Computed values

We ran r2SCAN+rVV10 on the (11-20) surface of Cd3STe2 (P3m1) and found that its ionization energy is 5.65 eV.
When the (010) surface of TiO(SO4) (titanium oxysulfate) (C2/c) is calculated with r2SCAN meta-GGA, the ionization energy is 8.36 eV.
When the (201) surface of α-selenium dioxide is calculated with r2SCAN meta-GGA, the ionization energy is 7.85 eV.
We ran r2SCAN meta-GGA on the (11-20) surface of LaWN3 (lanthanum tungsten nitride) (R3c) and found that its ionization energy is 5.40 eV.
We ran r2SCAN+rVV10 on the (001) surface of LiIn3As2S2 (P-4m2) and found that its ionization energy is 4.71 eV.
We ran r2SCAN meta-GGA on the (111) surface of cubic calcium nitride and found that its ionization energy is 2.38 eV.
When the (112) surface of ordered MgSe0.5S0.5 (P-4m2) is calculated with r2SCAN meta-GGA, the ionization energy is 6.45 eV.
We ran r2SCAN meta-GGA on the (0001) surface of CaPb2Sb2 (R-3m) and found that its ionization energy is 3.23 eV.
We ran r2SCAN meta-GGA on the (101) surface of Ca(SH)2 (calcium bisulfide) (Pnnm) and found that its ionization energy is 6.16 eV.
We ran r2SCAN+rVV10 on the (10-14) surface of ordered PbTe0.5Se0.5 (R-3m) and found that its ionization energy is 4.69 eV.
When the (10-14) surface of Ca2NBr (calcium nitride bromide) (R-3m) is calculated with r2SCAN+rVV10, the ionization energy is 3.80 eV.
We ran r2SCAN meta-GGA on the (110) surface of NaCaP (F-43m) and found that its ionization energy is 3.94 eV.
When the (201) surface of CaMg3O4 (Cmmm) is calculated with r2SCAN meta-GGA, the ionization energy is 4.86 eV.
We ran r2SCAN meta-GGA on the (110) surface of HgK2S4Sn (I-42m) and found that its ionization energy is 3.99 eV.
When the (100) surface of monticellite (calcium magnesium orthosilicate) is calculated with r2SCAN meta-GGA, the ionization energy is 3.95 eV.
We ran r2SCAN meta-GGA on the (010) surface of MnO7Sr3Ti (Cmcm) and found that its ionization energy is 3.86 eV.
When the (100) surface of zircon-type LuVO4 (I41/amd) is calculated with r2SCAN meta-GGA, the ionization energy is 7.68 eV.
We ran r2SCAN+rVV10 on the (101) surface of S6Sb3Y (P2_1/m) and found that its ionization energy is 5.68 eV.
When the (111) surface of I2PdSe6 (P-1) is calculated with r2SCAN+rVV10, the ionization energy is 5.79 eV.
When the (110) surface of GaLa3O6 (Cmc2_1) is calculated with r2SCAN meta-GGA, the ionization energy is 4.96 eV.
When the (111) surface of HfS4Sr2 (Pbam) is calculated with r2SCAN+rVV10, the ionization energy is 4.72 eV.
When the (001) surface of Cu3V2O8 (copper(II) orthovanadate) (P-1) is calculated with r2SCAN meta-GGA, the ionization energy is 6.81 eV.
We ran r2SCAN+rVV10 on the (10-2) surface of Ca3TeO6 (P21/c) and found that its ionization energy is 4.95 eV.
When the (10-14) surface of C2CdO6Sr (R-3) is calculated with r2SCAN meta-GGA, the ionization energy is 6.31 eV.